DFT results

ScTe5 (scandium telluride) (Cmcm, orthorhombic) was studied in r2SCAN+rVV10, where its single-layer E_vac − E_VBM (E_vac − E_F for a metal) equals 5.29 eV, its vacuum-level shift from one side of a freestanding layer to the other equals 0.00 eV, its theoretical band gap increase from bulk to freestanding monolayer equals 0.00 eV and its isolated-layer net areal moment density m/A equals 0 μB per nm². Within r2SCAN+D4, ZnSbO2Br (P4mm, tetragonal) (orbitals: Br O Sb Zn) is found to have a single-layer E_vac − E_VBM (E_vac − E_F for a metal) of 4.87 eV, a vacuum-level shift from one side of a freestanding layer to the other of 4.15 eV, a theoretical band gap increase from bulk to freestanding monolayer of -2.42 eV, an isolated-layer net areal moment density m/A of 0 μB per nm² and an exfoliation energy normalised by in-plane area of 77.0 meV/Å^2. Within r2SCAN+rVV10, K2Li6Pd (R-3m) is found to have a single-layer E_vac − E_VBM (E_vac − E_F for a metal) of 2.46 eV, a vacuum-level shift from one side of a freestanding layer to the other of 0.00 eV, a theoretical band gap increase from bulk to freestanding monolayer of 0.00 eV and an isolated-layer net areal moment density m/A of 0 μB per nm².